Compound & Symmetry & Theory & Remark & Calculated E$_{gap}$ [eV] \\
\hline
Tb$_{5}$V$_{2}$O$_{12}$ (terbium vanadium oxide) & P$\bar{1}$ & HSE06 & 4f levels left out & 1.73 \\